Ta4C2Se3S (space group Pm) | OFR2 (remark: doubtful: it includes the strain energy of another functional's geometry) | ΔH_mix relative to Ta2CS2 (R-3m) and Ta2CSe2 (R-3m): 0.270 meV per atom